Simulation summary

Task: estimate the DD-PBE0 on HSE06 geometries result for Cl_O in monoclinic ZrO2 (space group P2_1/c) (charge 0, spin 1/2, on the O site with 3 Zr at a mean 2.09 Å, about C1 symmetry, nucleus: Zr with 7 O at 2.06 to 2.30 Å, 3.3 Å from the atom with the most spin) (remark: hardly checked against measurements for such a metal; the orbital term is left out, and may be large; the isotropic part lacks core polarization).
Answer: axial hyperfine parameter b of ⁹¹Zr (defined by A∥ = a + 2b) -0.76 MHz